Calculated properties

Crystal, Symmetry, System, Theory, Remark, Result
monoclinic HfO2, P21/c, "vacancy of Hf next to a vacancy of O, on the O site with 3 Hf neighbours at a mean 2.08 Å, net spin 1 μB at charge -1 and 0 μB at charge -2", HISS, one charge is never the lowest (negative U); the host also self-traps holes; such values missed their lab check, vertical emission energy if radiative (hole capture at charge -2) 0.46 eV; vertical photoionization energy (hole release from charge -1) 3.90 eV
bixbyite In2O3, Ia-3, "N on O's site next to a vacancy of In, on the In site with 6 O neighbours at a mean 2.19 Å, net spin 1 μB at charge +1 and 2 μB at charge 0, in a metastable form at charge +1", DD-r2SCAN, one charge is never the lowest (negative U); the host also self-traps holes; such values missed their lab check, vertical emission energy if radiative (hole capture at charge 0) 0.64 eV
4H-silicon carbide, P63mc, "Cl_C–C_Si complex, C at the h site, Si at the k site, total moment 0 μB for q = +3 and 1 μB for q = +2, metastable geometry for q = +2", hybrid DFT (HSE06), such energies were too low in their lab check, vertical emission energy if radiative (electron capture at charge +3) 1.83 eV; vertical photoionization energy (electron release from charge +2) 2.58 eV; vertical emission energy if radiative (hole capture at charge +2) 0.56 eV; vertical photoionization energy (hole release from charge +3) 1.31 eV
C-type yttria, -, "Zr_Y defect, Y site with O coordination number 6 and average bond distance 2.28 Å, supercell moment 1 μB for charge 0, 0 μB for charge -1, metastable atomic arrangement for charge 0", DFT (r2SCAN), the host also self-traps holes; such energies were too low in their lab check, vertical emission energy if radiative (hole capture at charge -1) 3.48 eV
HfZrO4, Pc, "Ta on Hf's site next to interstitial H, net spin 0 μB at charge +2 and 1 μB at charge +1", DD-r2SCAN, one charge is never the lowest (negative U); the pair isn't bound at some charges; such values missed their lab check, vertical emission energy if radiative (electron capture at charge +2) 0.61 eV; vertical photoionization energy (electron release from charge +1) 2.54 eV
monoclinic zirconium dioxide, -, "La_Zr defect, N↑ − N↓ equivalent to 2 μB at q = +1 and 1 μB at q = 0", HISS, the same atoms are lower as another defect; such values missed their lab check, vertical emission energy if radiative (electron capture at charge +1) 3.92 eV
alpha-quartz silicon dioxide, -, "As_Si–Al_Si complex, N↑ − N↓ equivalent to 1 μB at q = +1 and 0 μB at q = 0", HISS, such values missed their lab check, vertical emission energy if radiative (electron capture at charge +1) 6.21 eV; vertical photoionization energy (hole release from charge +1) 2.77 eV
β-gallium(III) oxide, -, "V_Ga–Ca_Ga complex, on Ga bonded to 4 O at 1.84 Å on average and Ga bonded to 6 O at 2.00 Å on average, magnetization 2 μB per cell at charge 0 and 1 μB per cell at charge -1", HISS, the same atoms are lower as another defect; the host also self-traps holes; such values missed their lab check, vertical emission energy if radiative (hole capture at charge -1) 0.99 eV; vertical photoionization energy (hole release from charge 0) 3.81 eV
diamond cubic silicon, Fd-3m, "Si_i–Sb_Si complex, net magnetization 0 μB (q = +3), 1 μB (q = +2), metastable geometry for q = +2", DD-r2SCAN, the pair isn't bound at some charges; such values missed their lab check, vertical emission energy if radiative (electron capture at charge +3) 0.70 eV; vertical photoionization energy (hole release from charge +3) 0.44 eV
wurtzite aluminum nitride, -, "V_Al–C_N complex, net magnetization 0 μB (q = -2), 1 μB (q = -3), metastable geometry for q = -2", HISS, the pair isn't bound at some charges; such values missed their lab check, vertical emission energy if radiative (electron capture at charge -2) 2.35 eV; vertical photoionization energy (electron release from charge -3) 3.83 eV; vertical emission energy if radiative (hole capture at charge -3) 2.79 eV; vertical photoionization energy (hole release from charge -2) 4.27 eV
zincblende gallium(III) arsenide, F-43m, "Ga_As defect, N↑ − N↓ equivalent to 0 μB at q = 0 and 1 μB at q = -1", DD-r2SCAN, the spin is unsure; such values missed their lab check, vertical emission energy if radiative (electron capture at charge 0) 0.65 eV; vertical photoionization energy (electron release from charge -1) 1.09 eV; vertical emission energy if radiative (hole capture at charge -1) 0.26 eV; vertical photoionization energy (hole release from charge 0) 0.70 eV
wurtzite gallium(III) nitride, P63mc, "Li_Ga–Al_Ga complex, N↑ − N↓ equivalent to 1 μB at q = -1 and 0 μB at q = -2", DD-r2SCAN, such values missed their lab check, vertical emission energy if radiative (electron capture at charge -1) 1.41 eV; vertical photoionization energy (electron release from charge -2) 2.91 eV; vertical emission energy if radiative (hole capture at charge -2) 0.78 eV; vertical photoionization energy (hole release from charge -1) 2.29 eV